Simulation summary

With r2SCAN, we obtain for Au$_{2}$CdSiS$_{3}$Te (space group No. 8) a formation energy from the elements of -0.33 eV atom⁻¹.
Calculations on Mg$_{2}$ScAg (space group No. 216) with PBEsol yield a formation energy from the elements of -0.17 eV atom⁻¹.
With PET-MAD-S 1.6 (machine-learned potential), we obtain for ScCu$_{4}$Al (space group No. 216) a formation energy from the elements of -0.31 eV atom⁻¹.
With r²SCAN+rVV10, we obtain for Te2AsPSe (space group C2/m) (remark: doubtful: it includes the strain energy of another functional's geometry) a formation energy from the elements of 0.05 eV atom⁻¹.
With PBEsol, we obtain for Li$_{2}$ReBr$_{6}$ (space group No. 148) (remark: not the ground state; doubtful: it includes the strain energy of another functional's geometry) a formation energy from the elements of -1.03 eV atom⁻¹.
With r2SCAN, we obtain for Rb2LuGaBrCl5 (space group P1) a formation energy from the elements of -2.08 eV atom⁻¹.
With HSE06, we obtain for NbAlC (space group No. 129) (remark: doubtful: it includes the strain energy of another functional's geometry) a formation energy from the elements of -0.30 eV atom⁻¹.
Calculations on Y$_{3}$PSe$_{2}$ (space group No. 164) with PET-OMat-S (machine-learned potential) yield a formation energy from the elements of -1.80 eV atom⁻¹.